Simulation summary

Cr4Mg3O24P6 [No. 2] by r2SCAN+U -> mean Bader basin volume (Mg) 5.0 Å³, mean Bader basin volume (Cr) 7.8 Å³, mean Bader basin volume (P) 2.7 Å³, mean Bader basin volume (O) 13.9 Å³
C3H6ClN3 [No. 14] by r2SCAN+rVV10 -> mean Bader basin volume (C) 10.3 Å³, mean Bader basin volume (H) 4.3 Å³, mean Bader basin volume (N) 13.3 Å³, mean Bader basin volume (Cl) 35.5 Å³
C14H14BrN [No. 2] by r2SCAN+rVV10 -> mean Bader basin volume (C) 9.5 Å³, mean Bader basin volume (H) 6.4 Å³, mean Bader basin volume (N) 16.9 Å³, mean Bader basin volume (Br) 35.9 Å³
Au2Sc7Se2 [No. 44] by r²SCAN -> mean Bader basin volume (Sc) 13.9 Å³, mean Bader basin volume (Au) 38.0 Å³, mean Bader basin volume (Se) 30.4 Å³
Ge2IrPd [No. 31] by r²SCAN -> mean Bader basin volume (Ir) 19.2 Å³, mean Bader basin volume (Pd) 16.3 Å³, mean Bader basin volume (Ge) 13.8 Å³
CdSmTl [No. 194] by r²SCAN -> mean Bader basin volume (Sm) 21.9 Å³, mean Bader basin volume (Cd) 24.7 Å³, mean Bader basin volume (Tl) 31.5 Å³
Co5Ni2Rh2 [No. 2] by r²SCAN -> mean Bader basin volume (Co) 10.6 Å³, mean Bader basin volume (Ni) 11.0 Å³, mean Bader basin volume (Rh) 14.7 Å³
AuGaSe2 [C2] by r2SCAN+rVV10 -> mean Bader basin volume (Au) 26.0 Å³, mean Bader basin volume (Ga) 14.0 Å³, mean Bader basin volume (Se) 30.6 Å³